At the BEEF-vdW level, Au1 Pt1 Ru1 Ti1 [Pmmm] shows a DOS within ~0.2 eV of EF of 0.762 states/eV per atom and an average vF of 3.002 10⁵ m/s. At the r2SCAN+rVV10 level, Cu7 Si1 [Fm-3m] (ε_[110] = +0.5%, uniaxial) shows an average volume per atom of 11.4 Å^3/atom. According to DFT-r2SCAN, La1 Lu1 O6 Y2 [P3m1] (under biaxial strain of -1.5% in the (0001) plane, other dimensions fixed) has a calculated Eg (direct) of 4.601 eV. At the DFT-HSE06 level, C1 Hf3 N3 Ta1 [Immm] shows a calculated energy gap of 0.00 eV. According to PET-OMat-S (machine-learned potential), NiAs-type IrSn (at a pressure of 6 GPa) has a lowest ω_opt(Γ) (< 0 if imaginary) of 108.1 cm^-1. According to r2SCAN+SOC, ordered Sn0.375Si0.375Ge0.25 [Cm] has an E_f of 0.14 eV per atom. At the DFT-HSE06 level, Al2 In1 Rh3 [P4/mmm] (remark: doubtful: it includes the strain energy of another functional's geometry) shows an E_f of -1.11 eV per atom. According to DFT-PBEsol, SrP4 [P21/c] has a Hill-averaged shear modulus GH of 17.42 GPa, a polycrystalline Young's modulus (Hill) of 46.35 GPa, a polycrystalline Poisson's ratio ν (Hill average) of 0.330, a longitudinal sound velocity vl (polycrystalline) of 4.923 km s⁻¹, a transverse sound velocity vt of the polycrystalline aggregate of 2.479 km s⁻¹ and an elastic-constant Debye temperature TD of 283.9 K.